First-principles data

According to SOGGA, V4C (space group #141) has a volume of 12 Å^3/atom.
At the HSE06 level, CuAlI4 (space group #82) shows a bulk elastic modulus of 6 GPa.
At the PET-OMat-S (machine-learned potential) level, Ag4TiTeS3 (space group Cm) shows a volume of 24 Å^3/atom.
According to r2SCAN, ordered Cd0.5Zn0.5S0.75Se0.25 (space group #160) has a volume of 23 Å^3/atom.
At the LDA level, InAl5N6 (space group #146) shows a volume of 11 Å^3/atom.
At the PBEsol level, BaPd2Ga (space group #166) shows a mean density of states in a window of roughly ±0.2 eV centred on EF of 0.471 states/eV per atom, an average Fermi velocity of 5.099 10⁵ m/s, a polycrystalline shear modulus in the Voigt-Reuss-Hill approximation of 22.41 GPa, a polycrystalline Young's modulus (Hill) of 59.74 GPa, an elastic constant C11 of 113.1 GPa and an elastic constant C12 of 52.59 GPa.
At the PBEsol+SOC level, MnRu (space group P4/mmm) shows a magnetic moment of 0.0 μB/atom.
According to PBEsol, ScAgAl (space group #187) has a formation energy from the elements of -0.4 eV atom⁻¹.